amorphous InGaZnO_x (In/Ga/Zn molar ratio 1/1/2), In atom (bonded to 6 O; 3.88 Å from the defect) at interstitial H (charge -1; as a hydroxyl; nearest metals Zn at 2.3 Å, Zn at 2.5 Å, Zn at 2.6 Å, In at 2.9 Å and Zn at 2.9 Å) by LAK on r2SCAN geometries (remark: such values missed their lab check, which had only other elements; a learned potential made the glass; it may ionize in a larger cell; metals trap two of the electrons, and in HSE06 such forms are almost never as stable as charge +1; includes a lasting rearrangement of the glass) => ¹¹⁵In nuclear quadrupole coupling constant (C_Q) -175 MHz
the gas-phase dissociation PF2Cl⁻ → PFCl + F⁻ by ωB97M-V//ωB97X-D3(BJ) (remark: not checked against measurements) => ΔE of dissociation at 0 K 2.58 eV
gas-phase dissociative electron attachment e⁻ + TiCpH3 → TiH3 + Cp⁻ by ωB97M-V//ωB97X-D3(BJ) (remark: not checked against measurements; unsure, as CCSD(T) disagrees) => thermochemical threshold at 0 K 2.02 eV
interstitial Al in organosilicate glass (SiCOH) with a CH3/Si ratio of 2/3, charge +1, mean over cells by r2SCAN+rVV10 on r2SCAN geometries (remark: not checked against measurements; the glass is a bond-switching model; charge or spin leaves the guest in some cells; a lower path may be missing) => overall barrier to travel 10 Å from the most stable position 3.43 eV
NO(ads) → N(ads) + O(ads) on δ-Ni2Si(100) (Ni-terminated, cell axes b < a < c) by rev-vdW-DF2 => N-O bond length in the transition state (breaking bond) 1.53 Å, modulus of the imaginary harmonic frequency of the transition structure on a rigid slab 98 1/cm, net Bader charge of the adsorbate at the transition state -1.41 e, change in forward activation energy on including zero-point energy -0.07 eV
TaN (space group P-6m2, #187), neutral V_Ta defect by PBEsol on r2SCAN geometries (remark: not checked against measurements) => defect formation energy with the Ta chemical potential set to bulk Ta 3.68 eV
rutile SnO2, diffusion of interstitial Li, path: the lowest for long-range travel along one line, charge +1 by HSE (remark: not checked against measurements) => minimum eigenvalue of ΔPij = Pij(saddle) − ⟨Pij(ground state)⟩, averaged over orientations, P being the elastic dipole tensor (positive for expansion) -2.1 eV, intermediate principal component of the activation elastic dipole, saddle point minus orientation-averaged ground state (positive if it expands the crystal) -1.9 eV, max. principal value of the migration dipole tensor, transition state minus orientational average of the ground state (> 0 for expansion) 1.1 eV
amorphous InGaZnO_x (In/Ga/Zn molar ratio 1/2/1), O atom (neighbours Ga at 1.88 Å (which has 4 O), Zn at 2.03 Å (4 O), Zn at 2.05 Å (4 O); 3.58 Å from the defect) at an O vacancy (charge +2; the missing O was bonded to 1 In and 2 Ga; nearest metals In at 1.8 Å, Ga at 2.1 Å, Ga at 2.9 Å, Zn at 3.2 Å and Ga at 3.3 Å) by HSE06 on r2SCAN geometries (remark: such values missed their lab check; a learned potential made the glass) => ¹⁷O NMR quadrupolar coupling parameter C_Q -2.65 MHz, quadrupolar asymmetry parameter ηQ 0.76